Simulation summary

Calculations on molybdenum (Mo) (Im-3m) (in shear on (110) along [001], other stresses relaxed) with r²SCAN yield a shear modulus (at small strain) of 100 GPa.
Calculations on gallium oxide (Ga2O3) (C2/m) (β-gallia-type structure, axes b < c < a, β = 104°, in shear on (001) along [010], other stresses relaxed) with r²SCAN yield a shear modulus (at small strain) of 51 GPa.